[r2SCAN] CsKTeBr4I2 (I-4m2): mean electronic relative permittivity = 4.122, long-wavelength refractive index (mean over directions) = 2.030
[r2SCAN] Sc2TiGeN (P4/mmm), on the lattice of Sc2TiSnN: mean distance to the nearest neighbour = 2.331 Å, mean distance from the Ge site to its 12 nearest neighbours = 3.092 Å
[AM05] Ga2AlBP4 (R3m): formation energy = -0.26 eV/atom
[HLE16] Fr2AgInCl6 (Fm-3m): electron effective mass = 0.40 m_e
[optPBE-vdW] Cs2Mg2SbBi (P4mm): calculated smallest direct gap = 0.839 eV
[PET-OMat-S (machine-learned potential)] V2GaC (R3m) (remark: without LO-TO splitting): highest zone-center phonon = 691 cm-1
[HSE06] BaSr3Mg2As4 (Cm): volume = 29.9 Å³/atom
[PET-OMAD-S (machine-learned potential)] BaSrPb (F-43m): formation energy = -0.51 eV/atom